Computed values

formula; case; functional; remark; result
Ni(CH2CHCH2)2* decomposition to Ni(CH2CHCH2)(CH2CHCH)* + H* over Ni/Si-terminated NiSi(111) with 2.6 atoms/nm² of predeposited silicon; simulation cell of 1.16 nm² in the surface plane; harmonic transition-state theory on RPBE//rev-vdW-DF2; "the barrier may be too low, as DFT didn't follow the whole path; may be too fast, as any rise to the separated fragments isn't counted"; "lg(k_fwd/s⁻¹) at 200 °C 0.0; lg(k_fwd/s⁻¹) at 300 °C 2.2; lg(k_fwd/s⁻¹) at 400 °C 3.8; log10 of the reaction probability per incident gas molecule at 300 °C -12.0"
reaction MoCp(CO)2(NO)* → Mo(CO)2(NO)* + (Cp)* on Mo(321) precovered with 6.6 CO per nm²; simulation cell of 1.67 nm² in the surface plane; harmonic transition-state theory on RPBE//rev-vdW-DF2; "the layer rearranges into a higher form than its reference, and a lower one may exist; only an estimate, as no saddle converged; may be too fast, as any rise to the separated fragments isn't counted"; "lg(k_fwd/s⁻¹) at 200 °C -23.6; lg(k_fwd/s⁻¹) at 300 °C -17.1; lg(k_fwd/s⁻¹) at 400 °C -12.5; log10 of the reactive sticking probability at 300 °C, assuming no blocking by the layer -25.5"
reaction Al(CH3CH(CH2)CH3)3* → Al(CH3CH(CH2)CH3)2* + CH3CH(CH2)CH3* on Al/Sc-terminated Al3Sc(111) precovered with 15.3 Al per nm²; simulation cell of 2.03 nm² in the surface plane; harmonic transition-state theory on r2SCAN+rVV10//rev-vdW-DF2; "the same calculation in rev-vdW-DF2 missed its lab check on clean surfaces' barriers; the surface itself rearranges; an adsorbed state may be short-lived; the layer rearranges into a higher form than its reference, and a lower one may exist; no saddle, as the path falls straight to the products; may be too fast, as any rise to the separated fragments isn't counted"; "lg(k_fwd/s⁻¹) at 200 °C 12.5; lg(k_fwd/s⁻¹) at 300 °C 12.4; lg(k_fwd/s⁻¹) at 400 °C 12.4"
the reaction MoI4* → MoI3* + I* on Si-terminated Mo3Si(110) precovered with 3.7 N(CH3)2 per nm²; 1.35 nm² cell; harmonic transition-state theory on r2SCAN+rVV10//rev-vdW-DF2; "the same calculation in rev-vdW-DF2 missed its lab check on clean surfaces' barriers; the layer rearranges into a higher form than its reference, and a lower one may exist; the barrier may be too high, as the path starts above the reactants' lowest state; the search may have missed a lower arrangement of the layer; may be too fast, as any rise to the separated fragments isn't counted"; "lg(k_fwd/s⁻¹) at 200 °C -0.5; lg(k_fwd/s⁻¹) at 300 °C 1.8; lg(k_fwd/s⁻¹) at 400 °C 3.4"
H transfer from adsorbed CHOH to the Si/Ti-terminated C54-TiSi2(131) surface (unit cell with a < b < c) to give COH* and H*; -; harmonic transition-state theory on r2SCAN+rVV10//rev-vdW-DF2; the same calculation in rev-vdW-DF2 missed its lab check on barriers; "lg(k_fwd/s⁻¹) at 200 °C 4.0; lg(k_fwd/s⁻¹) at 300 °C 5.6; lg(k_fwd/s⁻¹) at 400 °C 6.7; log10 of the reverse rate coefficient in s⁻¹ per surface site at 300 °C, for unit coverages of the reacting species 8.4"
H loss from SiH3CH3* to give SiH2CH3* and H* on the Si-terminated (10-12) facet of NbSi2 already carrying 5.2 I adatoms per nm²; simulation cell of 1.53 nm² in the surface plane; harmonic transition-state theory on optB88-vdW//rev-vdW-DF2; "the same calculation in rev-vdW-DF2 missed its lab check on clean surfaces' barriers; the surface itself rearranges; an adsorbed state may be short-lived; the layer rearranges into a higher form than its reference, and a lower one may exist"; "lg(k_fwd/s⁻¹) at 200 °C 9.3; lg(k_fwd/s⁻¹) at 300 °C 9.5; lg(k_fwd/s⁻¹) at 400 °C 9.7"
decomposition of chemisorbed or physisorbed Hf(NH)F2 to surface-bound Hf(NH)F and F on Hf/N-terminated HfN(100); -; harmonic transition-state theory on optB88-vdW//rev-vdW-DF2; the same calculation in rev-vdW-DF2 missed its lab check on barriers; "lg(k_fwd/s⁻¹) at 200 °C 3.2; lg(k_fwd/s⁻¹) at 300 °C 4.8; lg(k_fwd/s⁻¹) at 400 °C 5.9; log10 of the reverse rate coefficient in s⁻¹ per surface site at 300 °C, for unit coverages of the reacting species 5.0"
Al(CH3CH(CH2)CH3)I_ads → AlI_ads + CH3CH(CH2)CH3_ads on Al-terminated D023-ZrAl3(110); -; harmonic transition-state theory on optB88-vdW//rev-vdW-DF2; the same calculation in rev-vdW-DF2 missed its lab check on barriers; "lg(k_fwd/s⁻¹) at 200 °C 6.9; lg(k_fwd/s⁻¹) at 300 °C 7.9; lg(k_fwd/s⁻¹) at 400 °C 8.5; log10 of the reverse rate coefficient in s⁻¹ per surface site at 300 °C, for unit coverages of the reacting species 11.6"